Relaxed structures from a DFT study of NiCp(NO) adsorbed on Si-terminated NiSi2(111) precovered with 15.6 Si per nm²

They can include metastable forms and reference structures, such as a clean host or a free molecule. Learned potentials proposed many of the starting structures, and made any amorphous part.

A slab (C5H5NNi37OSi90), relaxed in rev-vdW-DF2 with the first 54 atoms held:
139
Lattice="11.5344 0 0 -5.7672 9.9891 0 0 0 32.5" pbc="T T F"
Si 0 2.22 6
Si 3.845 2.22 6
Si 7.69 2.22 6
Si -1.922 5.55 6
Si 1.922 5.55 6
Si 5.767 5.55 6
Si -3.845 8.879 6
Si 0 8.879 6
Si 3.845 8.879 6
Ni 1.922 1.11 6.785
Ni 5.767 1.11 6.785
Ni 9.612 1.11 6.785
Ni 0 4.44 6.785
Ni 3.845 4.44 6.785
Ni 7.69 4.44 6.785
Ni -1.922 7.769 6.785
Ni 1.922 7.769 6.785
Ni 5.767 7.769 6.785
Si 0 0 7.57
Si 3.845 0 7.57
Si 7.69 0 7.57
Si -1.922 3.33 7.57
Si 1.922 3.33 7.57
Si 5.767 3.33 7.57
Si -3.845 6.659 7.57
Si 0 6.659 7.57
Si 3.845 6.659 7.57
Si 1.922 1.11 9.139
Si 5.767 1.11 9.139
Si 9.612 1.11 9.139
Si 0 4.44 9.139
Si 3.845 4.44 9.139
Si 7.69 4.44 9.139
Si -1.922 7.769 9.139
Si 1.922 7.769 9.139
Si 5.767 7.769 9.139
Ni 0 0 9.924
Ni 3.845 0 9.924
Ni 7.69 0 9.924
Ni -1.922 3.33 9.924
Ni 1.922 3.33 9.924
Ni 5.767 3.33 9.924
Ni -3.845 6.659 9.924
Ni 0 6.659 9.924
Ni 3.845 6.659 9.924
Si 0 2.22 10.709
Si 3.845 2.22 10.709
Si 7.69 2.22 10.709
Si -1.922 5.55 10.709
Si 1.922 5.55 10.709
Si 5.767 5.55 10.709
Si -3.845 8.879 10.709
Si 0 8.879 10.709
Si 3.845 8.879 10.709
Si -1.884 3.315 12.266
Si 1.93 3.326 12.273
Si 5.781 3.325 12.282
Si -3.814 6.641 12.283
Si 0.034 6.634 12.265
Si 3.873 6.647 12.28
Si -5.74 9.972 12.277
Si -1.91 9.979 12.28
Si 1.95 9.977 12.277
Ni 7.734 2.226 13.047
Ni 0.02 8.84 13.039
Ni 0.022 2.199 13.083
Ni 3.833 2.225 13.065
Ni -1.876 5.527 13.052
Ni 1.952 5.541 13.091
Ni 5.794 5.534 13.091
Ni -3.815 8.862 13.081
Ni 3.868 8.871 13.081
Si 5.79 1.096 13.69
Si 1.934 1.089 13.891
Si 9.633 1.102 13.875
Si 0.036 4.416 13.88
Si 3.868 4.433 13.886
Si 7.739 4.437 13.858
Si -1.892 7.734 13.861
Si 1.943 7.763 13.859
Si 5.794 7.759 13.879
Si 0.028 2.187 15.436
Si 3.813 2.235 15.431
Si 7.714 2.21 15.4
Si -1.843 5.505 15.399
Si 1.968 5.547 15.437
Si 5.823 5.514 15.447
Si -3.785 8.843 15.44
Si 0.021 8.868 15.389
Si 3.864 8.882 15.428
Ni 5.742 1.119 15.917
Ni 7.771 4.443 16.215
Ni -1.883 7.705 16.224
Ni 1.925 7.819 16.244
Ni 1.929 1.061 16.308
Ni 9.589 1.098 16.267
Ni 0.072 4.403 16.251
Ni 3.875 4.447 16.32
Ni 5.804 7.752 16.267
Si 5.826 3.237 16.834
Si 3.865 6.665 16.86
Si -1.807 9.982 16.857
Si 5.767 9.967 16.924
Si 7.563 0.095 16.997
Si -1.866 3.314 16.979
Si 1.987 3.285 17.038
Si -3.787 6.625 17.001
Si 0.044 6.622 16.961
Si 9.928 1.014 18.635
Si 2.128 7.582 18.556
Si 2.215 1.044 18.715
Si 0.213 4.32 18.669
Si 7.98 4.379 18.656
Si -1.703 7.597 18.652
Si 6.048 7.702 18.666
Si 4.077 4.393 18.806
Si 6.531 0.702 19.215
Si 6.076 3.078 19.192
Si -1.494 9.884 19.248
Si -1.666 3.2 19.627
Si 2.16 3.247 19.644
Si 0.248 6.52 19.607
Si 4.11 6.66 19.597
Si -5.409 9.89 19.646
Si -3.586 6.545 19.674
Si 2.78 9.473 19.836
N 3.93 8.767 20.936
O 3.865 7.304 21.169
Ni 5.362 9.681 21.678
H 2.219 0.568 22.234
H 0.201 2.33 22.646
C 1.261 0.337 22.698
C 0.196 1.283 22.94
H -4.293 8.155 23.257
C -4.885 9.066 23.264
C 10.687 0.594 23.595
C 5.336 9.216 23.774
H 9.726 1.009 23.886
H 4.728 8.426 24.209

A slab (C5H5NNi37OSi90), relaxed in rev-vdW-DF2 with the first 54 atoms held:
139
Lattice="11.5344 0 0 -5.7672 9.9891 0 0 0 32.5" pbc="T T F"
Si 0 2.22 6
Si 3.845 2.22 6
Si 7.69 2.22 6
Si -1.922 5.55 6
Si 1.922 5.55 6
Si 5.767 5.55 6
Si -3.845 8.879 6
Si 0 8.879 6
Si 3.845 8.879 6
Ni 1.922 1.11 6.785
Ni 5.767 1.11 6.785
Ni 9.612 1.11 6.785
Ni 0 4.44 6.785
Ni 3.845 4.44 6.785
Ni 7.69 4.44 6.785
Ni -1.922 7.769 6.785
Ni 1.922 7.769 6.785
Ni 5.767 7.769 6.785
Si 0 0 7.57
Si 3.845 0 7.57
Si 7.69 0 7.57
Si -1.922 3.33 7.57
Si 1.922 3.33 7.57
Si 5.767 3.33 7.57
Si -3.845 6.659 7.57
Si 0 6.659 7.57
Si 3.845 6.659 7.57
Si 1.922 1.11 9.139
Si 5.767 1.11 9.139
Si 9.612 1.11 9.139
Si 0 4.44 9.139
Si 3.845 4.44 9.139
Si 7.69 4.44 9.139
Si -1.922 7.769 9.139
Si 1.922 7.769 9.139
Si 5.767 7.769 9.139
Ni 0 0 9.924
Ni 3.845 0 9.924
Ni 7.69 0 9.924
Ni -1.922 3.33 9.924
Ni 1.922 3.33 9.924
Ni 5.767 3.33 9.924
Ni -3.845 6.659 9.924
Ni 0 6.659 9.924
Ni 3.845 6.659 9.924
Si 0 2.22 10.709
Si 3.845 2.22 10.709
Si 7.69 2.22 10.709
Si -1.922 5.55 10.709
Si 1.922 5.55 10.709
Si 5.767 5.55 10.709
Si -3.845 8.879 10.709
Si 0 8.879 10.709
Si 3.845 8.879 10.709
Si -1.89 3.336 12.268
Si 1.953 3.336 12.264
Si 5.791 3.331 12.267
Si 0.024 6.619 12.282
Si 3.876 6.612 12.281
Si -3.818 6.655 12.287
Si 1.949 9.944 12.281
Si -5.727 9.974 12.286
Si -1.9 9.977 12.287
Ni 0.042 2.24 13.047
Ni 7.717 2.211 13.003
Ni 3.887 8.817 13.043
Ni 3.863 2.239 13.056
Ni -1.903 5.536 13.101
Ni 1.951 5.526 13.113
Ni 5.806 5.527 13.098
Ni 0.02 8.824 13.06
Ni -3.812 8.878 13.112
Si 5.787 1.092 13.695
Si 9.649 1.086 13.666
Si 1.955 1.131 13.853
Si 0.025 4.443 13.923
Si 3.879 4.443 13.928
Si 7.722 4.404 13.869
Si -1.899 7.746 13.917
Si 1.955 7.742 13.88
Si 5.81 7.737 13.9
Si 7.75 2.168 15.338
Si 0.043 2.247 15.404
Si 3.91 2.25 15.42
Si 0.031 8.812 15.422
Si 3.906 8.792 15.4
Si -1.886 5.529 15.465
Si 1.962 5.536 15.489
Si 5.826 5.506 15.466
Si -3.794 8.927 15.482
Ni 5.817 1.036 15.925
Ni 9.685 1.007 15.886
Ni 1.979 1.165 16.195
Ni 7.744 4.3 16.235
Ni -0.004 4.429 16.329
Ni 3.932 4.433 16.336
Ni 5.847 7.73 16.309
Ni -1.902 7.754 16.342
Ni 1.971 7.752 16.259
Si 7.752 0.066 16.776
Si 0.008 0.044 16.853
Si 3.951 0.06 16.885
Si 9.673 3.096 16.937
Si -3.789 6.58 16.884
Si 5.809 3.125 16.986
Si 1.964 3.364 17.001
Si 0.052 6.7 17.062
Si 3.89 6.702 17.058
Si 7.827 4.728 18.473
Si 1.973 1.502 18.676
Si 0.043 4.812 18.727
Si 3.899 4.839 18.741
Si 5.736 8.086 18.733
Si 1.928 8.198 18.683
Si -1.86 8.076 18.797
Si 7.745 0.598 19.098
Si 9.664 1.992 19.093
Si -0.05 0.459 19.246
Si 5.823 1.991 19.169
Si 3.991 0.464 19.276
Si 1.982 3.726 19.631
Si -3.852 6.976 19.57
Si 0.1 7.05 19.706
Si 3.783 7.089 19.688
Si 5.963 4.29 19.845
Si -1.929 4.217 19.973
N 7.571 6.113 21.084
O 6.329 5.268 21.189
Ni -2.446 5.309 21.8
H 0.173 4.469 22.459
C -0.759 4.829 22.891
H -0.445 7.052 22.994
C -1.073 6.189 23.195
H 9.64 2.915 23.285
C -1.85 3.998 23.355
C -2.372 6.202 23.766
C 8.694 4.848 23.889
H -2.935 7.089 24.046
H 7.725 4.546 24.276

A slab (C5H5NNi37OSi90), relaxed in rev-vdW-DF2 with the first 54 atoms held:
139
Lattice="11.5344 0 0 -5.7672 9.9891 0 0 0 32.5" pbc="T T F"
Si 0 2.22 6
Si 3.845 2.22 6
Si 7.69 2.22 6
Si -1.922 5.55 6
Si 1.922 5.55 6
Si 5.767 5.55 6
Si -3.845 8.879 6
Si 0 8.879 6
Si 3.845 8.879 6
Ni 1.922 1.11 6.785
Ni 5.767 1.11 6.785
Ni 9.612 1.11 6.785
Ni 0 4.44 6.785
Ni 3.845 4.44 6.785
Ni 7.69 4.44 6.785
Ni -1.922 7.769 6.785
Ni 1.922 7.769 6.785
Ni 5.767 7.769 6.785
Si 0 0 7.57
Si 3.845 0 7.57
Si 7.69 0 7.57
Si -1.922 3.33 7.57
Si 1.922 3.33 7.57
Si 5.767 3.33 7.57
Si -3.845 6.659 7.57
Si 0 6.659 7.57
Si 3.845 6.659 7.57
Si 1.922 1.11 9.139
Si 5.767 1.11 9.139
Si 9.612 1.11 9.139
Si 0 4.44 9.139
Si 3.845 4.44 9.139
Si 7.69 4.44 9.139
Si -1.922 7.769 9.139
Si 1.922 7.769 9.139
Si 5.767 7.769 9.139
Ni 0 0 9.924
Ni 3.845 0 9.924
Ni 7.69 0 9.924
Ni -1.922 3.33 9.924
Ni 1.922 3.33 9.924
Ni 5.767 3.33 9.924
Ni -3.845 6.659 9.924
Ni 0 6.659 9.924
Ni 3.845 6.659 9.924
Si 0 2.22 10.709
Si 3.845 2.22 10.709
Si 7.69 2.22 10.709
Si -1.922 5.55 10.709
Si 1.922 5.55 10.709
Si 5.767 5.55 10.709
Si -3.845 8.879 10.709
Si 0 8.879 10.709
Si 3.845 8.879 10.709
Si -1.902 3.309 12.277
Si 1.95 3.313 12.28
Si 5.79 3.313 12.284
Si -3.831 6.657 12.264
Si 0.028 6.654 12.279
Si 3.876 6.658 12.266
Si -5.741 9.964 12.261
Si -1.895 9.975 12.286
Si 1.955 9.965 12.284
Ni -1.916 5.552 13.047
Ni 0.025 2.173 13.056
Ni 3.864 2.206 13.088
Ni 7.719 2.19 13.074
Ni 1.967 5.55 13.062
Ni 5.784 5.551 13.054
Ni -3.828 8.869 13.07
Ni 0.032 8.863 13.09
Ni 3.891 8.864 13.079
Si 0.025 4.418 13.716
Si 7.696 4.423 13.816
Si 1.949 1.085 13.889
Si 5.792 1.094 13.89
Si 9.64 1.082 13.891
Si 3.883 4.43 13.866
Si -1.907 7.768 13.857
Si 1.972 7.767 13.874
Si 5.804 7.755 13.904
Si 0.045 2.165 15.415
Si 7.745 2.179 15.429
Si -1.903 5.533 15.381
Si 1.992 5.54 15.414
Si 5.794 5.545 15.398
Si -3.807 8.871 15.425
Si 3.925 8.862 15.448
Si 3.868 2.201 15.45
Si 0.06 8.842 15.453
Ni 0.041 4.407 15.962
Ni 3.901 4.42 16.233
Ni 7.694 4.397 16.157
Ni -1.888 7.761 16.222
Ni 2.015 7.762 16.238
Ni 1.973 1.08 16.264
Ni 5.808 1.074 16.252
Ni 9.659 1.08 16.287
Ni 5.848 7.736 16.317
Si -1.807 3.37 16.842
Si 0.058 6.541 16.793
Si 1.874 3.364 16.902
Si -3.765 6.596 16.909
Si 5.793 3.284 16.98
Si 3.904 6.632 17.014
Si -5.713 9.978 17.046
Si -1.875 9.963 17.01
Si 1.969 9.971 17.027
Si 7.549 4.47 18.513
Si 1.959 1.056 18.698
Si 5.768 1.135 18.676
Si 9.598 1.167 18.733
Si 3.97 4.483 18.652
Si -1.964 7.833 18.668
Si 5.821 7.79 18.747
Si 2.048 7.858 18.675
Si 0.057 6.673 19.13
Si 2.017 3.343 19.304
Si -1.989 3.514 19.32
Si -0.003 0.031 19.643
Si -3.803 6.602 19.602
Si 3.877 0.01 19.679
Si 7.707 0.042 19.674
Si 5.805 3.351 19.691
Si 3.902 6.684 19.658
Si 0.066 4.467 19.935
N -2.056 4.401 20.899
O -0.662 4.339 21.47
Ni -3.12 5.751 21.556
H 6.225 7.441 22.244
H -2.814 8.496 22.426
C 7.099 6.933 22.648
C -3.111 7.508 22.77
C 7.113 5.638 23.249
H 6.27 4.958 23.328
C -2.283 6.546 23.382
H -1.217 6.639 23.573
C -3.085 5.382 23.657
H 8.817 4.456 24.093

A slab (C5H5NNi37OSi90), relaxed in rev-vdW-DF2 with the first 54 atoms held:
139
Lattice="11.5344 0 0 -5.7672 9.9891 0 0 0 32.5" pbc="T T F"
Si 0 2.22 6
Si 3.845 2.22 6
Si 7.69 2.22 6
Si -1.922 5.55 6
Si 1.922 5.55 6
Si 5.767 5.55 6
Si -3.845 8.879 6
Si 0 8.879 6
Si 3.845 8.879 6
Ni 1.922 1.11 6.785
Ni 5.767 1.11 6.785
Ni 9.612 1.11 6.785
Ni 0 4.44 6.785
Ni 3.845 4.44 6.785
Ni 7.69 4.44 6.785
Ni -1.922 7.769 6.785
Ni 1.922 7.769 6.785
Ni 5.767 7.769 6.785
Si 0 0 7.57
Si 3.845 0 7.57
Si 7.69 0 7.57
Si -1.922 3.33 7.57
Si 1.922 3.33 7.57
Si 5.767 3.33 7.57
Si -3.845 6.659 7.57
Si 0 6.659 7.57
Si 3.845 6.659 7.57
Si 1.922 1.11 9.139
Si 5.767 1.11 9.139
Si 9.612 1.11 9.139
Si 0 4.44 9.139
Si 3.845 4.44 9.139
Si 7.69 4.44 9.139
Si -1.922 7.769 9.139
Si 1.922 7.769 9.139
Si 5.767 7.769 9.139
Ni 0 0 9.924
Ni 3.845 0 9.924
Ni 7.69 0 9.924
Ni -1.922 3.33 9.924
Ni 1.922 3.33 9.924
Ni 5.767 3.33 9.924
Ni -3.845 6.659 9.924
Ni 0 6.659 9.924
Ni 3.845 6.659 9.924
Si 0 2.22 10.709
Si 3.845 2.22 10.709
Si 7.69 2.22 10.709
Si -1.922 5.55 10.709
Si 1.922 5.55 10.709
Si 5.767 5.55 10.709
Si -3.845 8.879 10.709
Si 0 8.879 10.709
Si 3.845 8.879 10.709
Si -1.872 3.3 12.264
Si 1.928 3.33 12.278
Si 5.802 3.324 12.284
Si -3.816 6.633 12.287
Si 0.041 6.625 12.269
Si 3.884 6.636 12.288
Si -5.758 9.98 12.279
Si -1.918 9.987 12.281
Si 1.974 9.966 12.269
Ni 3.843 2.235 13.042
Ni 7.757 2.198 13.047
Ni 0.039 8.854 12.998
Ni 0.025 2.203 13.113
Ni -1.867 5.498 13.054
Ni 1.954 5.541 13.097
Ni 5.811 5.527 13.113
Ni -3.85 8.871 13.057
Ni 3.874 8.851 13.098
Si 5.793 1.101 13.668
Si -1.896 7.743 13.693
Si 1.949 1.097 13.876
Si 9.659 1.075 13.921
Si 0.054 4.412 13.927
Si 3.873 4.437 13.903
Si 7.754 4.402 13.861
Si 5.793 7.747 13.914
Si 1.942 7.759 13.865
Si 0.024 8.876 15.334
Si 3.852 2.243 15.398
Si 7.78 2.163 15.403
Si -1.82 5.502 15.42
Si -3.84 8.859 15.419
Si 0.057 2.181 15.488
Si 1.962 5.542 15.464
Si 5.883 5.489 15.488
Si 3.888 8.839 15.461
Ni 5.762 1.14 15.889
Ni -1.917 7.756 15.922
Ni 7.815 4.371 16.208
Ni 1.869 7.804 16.236
Ni 9.651 1.022 16.328
Ni 1.989 1.079 16.255
Ni 0.091 4.432 16.337
Ni 3.904 4.448 16.316
Ni 5.812 7.714 16.342
Si -1.785 9.918 16.773
Si 7.566 0.085 16.942
Si 5.859 3.226 16.865
Si -3.692 6.634 16.888
Si 3.849 6.669 16.88
Si -1.82 3.261 16.995
Si -0.111 6.71 16.987
Si 2.034 3.264 17.054
Si -5.655 9.932 17.054
Si 2.27 7.663 18.478
Si 2.33 0.819 18.683
Si 9.988 0.877 18.727
Si 0.412 4.204 18.741
Si 4.136 4.168 18.737
Si 8.077 4.213 18.674
Si 6.089 7.585 18.798
Si 6.597 0.634 19.107
Si -1.34 9.655 19.098
Si -1.098 7.296 19.174
Si 6.174 2.974 19.271
Si -3.342 6.473 19.282
Si -1.521 3.102 19.62
Si 4.143 6.408 19.57
Si 2.298 2.974 19.696
Si -5.349 9.792 19.702
Si 0.96 6.265 19.848
Si 2.726 9.453 19.982
N 3.341 6.743 21.083
O 1.993 6.089 21.192
Ni 3.434 8.456 21.802
H 9.943 1.122 22.442
C 9.737 0.148 22.882
H 6.003 9.183 22.972
C 4.938 9.131 23.181
H 7.516 0.245 23.29
C 2.681 9.677 23.355
C 4.241 8.038 23.76
C 2.854 8.386 23.894
H 4.679 7.082 24.037
H 2.074 7.742 24.292

A slab (C5H5NNi37OSi90), relaxed in rev-vdW-DF2 with the first 54 atoms held:
139
Lattice="11.5344 0 0 -5.7672 9.9891 0 0 0 32.5" pbc="T T F"
Si 0 2.22 6
Si 3.845 2.22 6
Si 7.69 2.22 6
Si -1.922 5.55 6
Si 1.922 5.55 6
Si 5.767 5.55 6
Si -3.845 8.879 6
Si 0 8.879 6
Si 3.845 8.879 6
Ni 1.922 1.11 6.785
Ni 5.767 1.11 6.785
Ni 9.612 1.11 6.785
Ni 0 4.44 6.785
Ni 3.845 4.44 6.785
Ni 7.69 4.44 6.785
Ni -1.922 7.769 6.785
Ni 1.922 7.769 6.785
Ni 5.767 7.769 6.785
Si 0 0 7.57
Si 3.845 0 7.57
Si 7.69 0 7.57
Si -1.922 3.33 7.57
Si 1.922 3.33 7.57
Si 5.767 3.33 7.57
Si -3.845 6.659 7.57
Si 0 6.659 7.57
Si 3.845 6.659 7.57
Si 1.922 1.11 9.139
Si 5.767 1.11 9.139
Si 9.612 1.11 9.139
Si 0 4.44 9.139
Si 3.845 4.44 9.139
Si 7.69 4.44 9.139
Si -1.922 7.769 9.139
Si 1.922 7.769 9.139
Si 5.767 7.769 9.139
Ni 0 0 9.924
Ni 3.845 0 9.924
Ni 7.69 0 9.924
Ni -1.922 3.33 9.924
Ni 1.922 3.33 9.924
Ni 5.767 3.33 9.924
Ni -3.845 6.659 9.924
Ni 0 6.659 9.924
Ni 3.845 6.659 9.924
Si 0 2.22 10.709
Si 3.845 2.22 10.709
Si 7.69 2.22 10.709
Si -1.922 5.55 10.709
Si 1.922 5.55 10.709
Si 5.767 5.55 10.709
Si -3.845 8.879 10.709
Si 0 8.879 10.709
Si 3.845 8.879 10.709
Si -1.882 3.321 12.282
Si 1.946 3.311 12.277
Si 5.792 3.318 12.276
Si 3.862 6.642 12.265
Si -3.806 6.654 12.28
Si 0.046 6.657 12.276
Si -5.744 9.968 12.282
Si -1.899 9.978 12.28
Si 1.942 9.966 12.267
Ni 7.722 2.184 13.039
Ni 5.782 5.554 13.049
Ni 3.852 8.854 13.05
Ni 0.022 2.198 13.081
Ni 3.878 2.212 13.081
Ni 1.955 5.526 13.081
Ni -1.857 5.556 13.07
Ni -3.816 8.859 13.089
Ni 0.025 8.874 13.093
Si 7.721 4.426 13.694
Si 1.953 1.098 13.875
Si 5.803 1.104 13.863
Si 9.637 1.073 13.857
Si 0.044 4.415 13.888
Si 3.88 4.433 13.876
Si 1.943 7.742 13.878
Si -1.888 7.764 13.892
Si 5.773 7.765 13.855
Si 0.019 2.178 15.438
Si 3.904 2.221 15.429
Si 7.747 2.206 15.39
Si 1.97 5.513 15.435
Si 5.823 5.53 15.403
Si -1.811 5.566 15.434
Si -3.826 8.837 15.444
Si 3.844 8.829 15.399
Si 0.035 8.876 15.442
Ni 7.807 4.444 15.922
Ni 9.656 1.041 16.212
Ni 5.853 1.161 16.243
Ni 1.936 7.727 16.243
Ni 5.77 7.763 16.209
Ni 1.972 1.083 16.255
Ni 0.076 4.386 16.291
Ni 3.944 4.426 16.265
Ni -1.869 7.779 16.321
Si 7.719 6.564 16.84
Si 3.917 0.005 16.859
Si 2.003 3.3 16.929
Si 9.587 3.314 16.87
Si 5.979 3.426 16.99
Si 0.023 6.608 17.035
Si 3.87 6.642 16.983
Si -5.741 9.949 16.994
Si 1.967 9.946 16.967
Si 5.614 0.924 18.549
Si 9.433 0.953 18.643
Si 3.576 4.36 18.628
Si 1.679 1.049 18.655
Si -0.267 4.39 18.7
Si 1.765 7.656 18.664
Si 5.52 7.707 18.655
Si -2.113 7.723 18.8
Si 6.976 4.038 19.199
Si 7.43 6.406 19.196
Si 9.235 3.229 19.273
Si 3.62 0.004 19.579
Si 1.601 3.249 19.608
Si 3.643 6.534 19.635
Si -0.181 6.585 19.626
Si 1.73 9.852 19.598
Si 5.553 9.879 19.652
Si 4.955 2.816 19.814
N 3.806 2.109 20.917
O 3.87 0.647 21.151
Ni 2.36 3.013 21.641
H -0.273 3.878 22.173
C 0.679 3.642 22.647
H 1.739 5.636 22.634
C 1.739 4.586 22.916
H 0.459 1.464 23.175
C 1.05 2.376 23.203
C 2.773 3.889 23.577
C 2.356 2.52 23.734
H 3.731 4.3 23.887
H 2.957 1.723 24.166

A slab (Ni36Si90), relaxed in rev-vdW-DF2 with the first 54 atoms held:
126
Lattice="11.5344 0 0 -5.7672 9.9891 0 0 0 32.5" pbc="T T F"
Si 0 2.22 6
Si 3.845 2.22 6
Si 7.69 2.22 6
Si -1.922 5.55 6
Si 1.922 5.55 6
Si 5.767 5.55 6
Si -3.845 8.879 6
Si 0 8.879 6
Si 3.845 8.879 6
Ni 1.922 1.11 6.785
Ni 5.767 1.11 6.785
Ni 9.612 1.11 6.785
Ni 0 4.44 6.785
Ni 3.845 4.44 6.785
Ni 7.69 4.44 6.785
Ni -1.922 7.769 6.785
Ni 1.922 7.769 6.785
Ni 5.767 7.769 6.785
Si 0 0 7.57
Si 3.845 0 7.57
Si 7.69 0 7.57
Si -1.922 3.33 7.57
Si 1.922 3.33 7.57
Si 5.767 3.33 7.57
Si -3.845 6.659 7.57
Si 0 6.659 7.57
Si 3.845 6.659 7.57
Si 1.922 1.11 9.139
Si 5.767 1.11 9.139
Si 9.612 1.11 9.139
Si 0 4.44 9.139
Si 3.845 4.44 9.139
Si 7.69 4.44 9.139
Si -1.922 7.769 9.139
Si 1.922 7.769 9.139
Si 5.767 7.769 9.139
Ni 0 0 9.924
Ni 3.845 0 9.924
Ni 7.69 0 9.924
Ni -1.922 3.33 9.924
Ni 1.922 3.33 9.924
Ni 5.767 3.33 9.924
Ni -3.845 6.659 9.924
Ni 0 6.659 9.924
Ni 3.845 6.659 9.924
Si 0 2.22 10.709
Si 3.845 2.22 10.709
Si 7.69 2.22 10.709
Si -1.922 5.55 10.709
Si 1.922 5.55 10.709
Si 5.767 5.55 10.709
Si -3.845 8.879 10.709
Si 0 8.879 10.709
Si 3.845 8.879 10.709
Si -1.898 3.317 12.277
Si 1.946 3.317 12.277
Si 5.791 3.317 12.277
Si -3.821 6.647 12.277
Si 0.024 6.647 12.277
Si 3.869 6.647 12.277
Si -5.744 9.976 12.277
Si -1.899 9.977 12.277
Si 1.946 9.976 12.277
Ni 0.024 2.207 13.066
Ni 3.869 2.208 13.066
Ni 7.713 2.207 13.067
Ni -1.899 5.537 13.066
Ni 1.946 5.537 13.066
Ni 5.791 5.537 13.066
Ni -3.821 8.867 13.066
Ni 0.023 8.867 13.067
Ni 3.868 8.867 13.067
Si 1.947 1.098 13.862
Si 5.791 1.098 13.863
Si 9.636 1.098 13.863
Si 0.024 4.427 13.862
Si 3.869 4.427 13.863
Si 7.714 4.427 13.863
Si -1.898 7.757 13.863
Si 1.946 7.757 13.863
Si 5.791 7.757 13.863
Si 0.041 2.199 15.417
Si 3.886 2.199 15.418
Si 7.731 2.199 15.418
Si -1.881 5.529 15.417
Si 1.964 5.528 15.417
Si 5.809 5.529 15.418
Si -3.803 8.858 15.418
Si 0.041 8.858 15.418
Si 3.886 8.858 15.418
Ni 1.971 1.085 16.224
Ni 5.815 1.085 16.225
Ni 9.66 1.085 16.224
Ni 0.048 4.415 16.224
Ni 3.894 4.415 16.224
Ni 7.738 4.415 16.224
Ni -1.874 7.744 16.225
Ni 1.971 7.744 16.225
Ni 5.816 7.744 16.224
Si -1.877 3.307 16.969
Si 1.968 3.307 16.967
Si 5.812 3.307 16.97
Si -3.8 6.637 16.969
Si 0.045 6.636 16.969
Si 3.89 6.637 16.969
Si -5.723 9.967 16.969
Si -1.878 9.966 16.969
Si 1.967 9.966 16.969
Si 1.88 1.141 18.637
Si 5.725 1.141 18.639
Si 9.57 1.14 18.639
Si -0.042 4.471 18.636
Si 3.805 4.471 18.637
Si 7.648 4.47 18.636
Si -1.964 7.8 18.638
Si 1.881 7.8 18.638
Si 5.726 7.8 18.637
Si 3.807 0.029 19.59
Si 7.651 0.029 19.59
Si 11.497 0.028 19.59
Si 1.886 3.36 19.587
Si 5.73 3.359 19.591
Si 9.575 3.358 19.59
Si -0.038 6.688 19.589
Si 3.807 6.688 19.59
Si 7.652 6.687 19.589
